LAK on r2SCAN geometries predicts that an H atom (neighbours Ga at 1.57 Å (which has 3 O); nearest O at 2.76 and 2.80 Å) at an O vacancy holding one H (charge +1; as H on metal; the missing O was bonded to 2 Ga and 1 Zn; nearest metals Ga at 1.9 Å, Zn at 2.7 Å, Ga at 3.1 Å, Zn at 3.2 Å and Ga at 3.3 Å) in reduced-density amorphous InGaZnO₄ (ρ = 5.24 g cm⁻³) (remark: such values missed their lab check, which had only other elements; a learned potential made the glass) has a ²H quadrupolar coupling constant (C_Q) of 0.078 MHz and an electric-field-gradient (EFG) asymmetry η of 0.04.
LAK on r2SCAN geometries gives a Zn atom (bonded to 4 O at 1.95 to 2.06 Å) in amorphous indium gallium zinc oxide with an atomic ratio of In:Ga:Zn = 1:1:2 (pristine, quenched model 4) (remark: such values missed their lab check; a learned potential made the glass) a QCC C_Q for Zn-67 of -12.9 MHz.
r2SCAN predicts that Li on Ga's site next to interstitial Li in wurtzite GaN [P63mc] (charge -1, Cs symmetry, local vibrational mode: the 3rd highest of 9 found about its light atoms, mostly of atoms other than the defect's Li and Li, in a phonon gap) (remark: its lab check passed, but had no case like this; further local modes may be missing) has an isotope shift of the harmonic wavenumber (⁶Li in place of ⁷Li at both of the defect's Li) of 1.5 cm-1.
r2SCAN predicts that Ca on B's site at the coherent twin boundary on (111) in BN [F-43m] (a rotation twin, charge -1) has a net atomic charge of Ca from Bader analysis, site nearest the fault plane of 1.30 e, a nearest-neighbor distance of Ca on the site nearest the fault plane of 1.952 Å, a Bader charge of Ca far from the fault of 1.30 e and a dNN(Ca) far from the fault of 1.953 Å.